Simulation summary

a-InGaZnO₄ obtained at a quenching rate of 270 K ps⁻¹, O atom (bonded to 1 In and 2 Zn; 2.90 Å from the defect) at an O vacancy holding one H (charge -1; as H on metal; the missing O was bonded to 1 In, 1 Ga and 2 Zn; nearest metals Ga at 1.9 Å, Zn at 2.1 Å, In at 2.3 Å, Ga at 2.4 Å and Zn at 2.5 Å) by HSE06 on r2SCAN geometries (remark: such values missed their lab check; a learned potential made the glass; metals trap two of the electrons, and in HSE06 such forms are almost never as stable as charge +1) -> nuclear quadrupole coupling constant C_Q of ¹⁷O 2.57 MHz